Calculated properties

formula & case & method & remark & result \\
\hline
clean TiN(100) & reaction Si2Cl6 → Si(SiCl3)Cl2* + Cl*, 1.16 nm² surface unit cell, gas-phase pressure of 10 Pa & transition-state theory on optB88-vdW//r²SCAN+rVV10 & r2SCAN+rVV10 missed its lab check on sticking probabilities; a lower path may exist; an unconfirmed saddle; the adsorbed molecule has a nearly broken bond; with estimated vibrations & log10[k(250 °C)/s⁻¹] for the adsorbed precursor state reacting 10.2 \\
SiI$_{3}$N(CH$_{3}$)$_{2}$ adsorbate on the Si termination of TiSi(210) (axis convention b < c < a) & - & rev-vdW-DF2 & - & d$_{min}$(I–Ti), adsorbate I to surface Ti 2.91 angstrom; longest intra-adsorbate C-N bond length 1.47 angstrom; intramolecular N–Si bond length of the adsorbed species 1.71 angstrom; longest intra-adsorbate Si-I bond length 2.56 angstrom \\